{"formula": "Sn3Bi4GeO14", "sg": "No. 166", "xc": "DFT-PBE", "energy of formation [eV per atom]": -1.5}
{"formula": "Ga3Te2Se", "sg": "No. 12", "case": "sheet, 1-layer-thick film", "xc": "HSE06@PBE", "electron affinity [eV]": 3.4}
{"formula": "GaInSeTe", "sg": "No. 8", "case": "sheet, 1-layer-thick film", "xc": "PET-OMAD-S+D3(BJ) (machine-learned potential)", "energy of formation [eV per atom]": -0.1}
{"formula": "In2PAs", "sg": "No. 160", "xc": "DFT-PBEsol", "energy of formation [eV per atom]": -0.2}
{"formula": "AlNiRuTa(1 1 0) slab", "sg": "No. 99", "case": "slab thickness = 8.4 Å", "xc": "DFT-PBEsol", "density of states within about 0.2 eV of the Fermi level [states/eV per atom]": 0.738}
{"formula": "Al2CS", "sg": "P3m1", "case": "(11-20) surface, 8.6 Å film", "xc": "r2SCAN+D3(BJ)", "electron affinity [eV]": 3.2}
{"formula": "Al7P3As4", "sg": "No. 5", "case": "Mg replacing Al (site 2 of 4), substituted fraction x = 1/14", "xc": "vdW-DF2", "theoretical widest gap near the Fermi level [eV]": 1.793, "theoretical gap between filled and empty levels [eV]": 0.000}
{"formula": "Mo2SeS3", "case": "sheet", "xc": "DFT-HSE06", "remark": "doubtful", "electron affinity [eV]": 3.6}
{"formula": "Co3Rh", "sg": "No. 187", "xc": "DFT-r2SCAN", "net moment [μB per atom]": 1.5}
{"formula": "TiHf2C3", "sg": "No. 164", "xc": "DFT-PBE", "remark": "without LO-TO splitting", "top optical phonon [cm⁻¹]": 671}
{"formula": "bismuth chromite (BiCrO3)", "sg": "No. 155", "xc": "DFT-PBE", "lattice constant a [Å]": 5.654, "lattice constant c [Å]": 14.30}
{"formula": "ZrTiPt2Sn2", "sg": "R3m", "case": "neutral Pt-on-Ti antisite, 24-atom cell, from the pure elements", "xc": "DFT-PBE", "defect formation energy [eV]": 3.3}